Computed values

formula & space group & system & functional & volume [Å³/atom] \\
\hline
TiNb$_3$Ta$_2$C$_6$ & Pm & -2.4% uniaxial strain along [010] & GGA-PBEsol & 10.7 \\